First-principles data

Task: estimate the DFT (LDA) result for PtCu3As2 in P-4m2 (+4.5% shear strain between [001] and [110]).
Answer: density of states within about 0.2 eV of the Fermi level 0.381 states/eV per atom and energy relative to the unstrained cell 0.978 meV/atom

Q: What does DFT (LDA) give for TaWS4 in P-6m2 (+3% biaxial strain in the (0001) plane, other dimensions held)?
A: The density of states within about 0.2 eV of the Fermi level is 0.434 states/eV per atom.

Q: What does PBE+D3(BJ) give for AgInSSe in P3m1 (on the lattice of AuInSSe) (remark: doubtful: the k-mesh, or the interpolation on it, may be too coarse)?
A: The density of states within about 0.2 eV of the Fermi level is 0.257 states/eV per atom.

Q: What does RPBE give for D022 vanadium trialuminide (remark: doubtful)?
A: The density of states within about 0.2 eV of the Fermi level is 0.213 states/eV per atom.

Task: estimate the DFT (LDA) result for Ti3V3GaGe in R3.
Answer: density of states within about 0.2 eV of the Fermi level 1.676 states/eV per atom

Q: What does DFT-PBE give for AuGaSi in F-43m?
A: The density of states within about 0.2 eV of the Fermi level is 0.355 states/eV per atom, the mean Fermi velocity is 10.18 10⁵ m/s, the elastic constant C11 is 81.44 GPa, the elastic constant C12 is 77.25 GPa and the elastic constant C44 is -16.49 GPa.

Task: estimate the PW91 result for Ag5CuBi2 in Pmm2 (on the lattice of Ag5CuSn2).
Answer: density of states within about 0.2 eV of the Fermi level 0.271 states/eV per atom

Q: What does DFT-r2SCAN give for MoVS4 in P-6m2?
A: The density of states within about 0.2 eV of the Fermi level is 0.129 states/eV per atom, the spin polarisation near the Fermi level is -53.60 % and the largest spin moment on one atom is 0.974 μB.